Task: estimate the PBEsol on HSE06 geometries result for cobalt in an interstitial position (Coᵢ) in α-Al₂O₃ (charge +1, spin 1, about S6 symmetry, nucleus: Al with 6 O at 1.83 to 2.03 Å, 2.81 Å from the atom with the most spin, mean of 6 alike) (remark: the isotropic part lacks core polarization).
Answer: ²⁷Al Fermi contact coupling A_iso -0.88 MHz and axial part b of the aluminum-27 hyperfine interaction (A∥ = A_iso + 2b) 0.81 MHz

Q: What does PBEsol on HSE06 geometries give for B on Al's site next to interstitial N in wurtzite AlN [P63mc] (charge +1, spin 1, about Cs symmetry, nucleus: Al with 4 N at 1.84 to 1.89 Å, 2.66 Å from the atom with the most spin, mean of 2 alike) (remark: the ground state is unsure; the isotropic part lacks core polarization)?
A: The ²⁷Al Fermi contact coupling A_iso is 29.4 MHz and the axial part b of the aluminum-27 hyperfine interaction (A∥ = A_iso + 2b) is 4.52 MHz.

Task: estimate the r2SCAN on HSE06 geometries result for Al on Zr's site next to Al on Zr's site in HfZrO4 [Pc] (polar orthorhombic phase, Hf and Zr in alternate (001) planes, charge -1, spin 1/2, about C1 symmetry, nucleus: Al with 6 O at 1.87 to 2.04 Å, part of the defect, 1.87 Å from the atom with the most spin) (remark: this charge is never the stable one; the isotropic part lacks core polarization).
Answer: ²⁷Al Fermi contact coupling A_iso -27.4 MHz and axial part b of the aluminum-27 hyperfine interaction (A∥ = A_iso + 2b) 1.14 MHz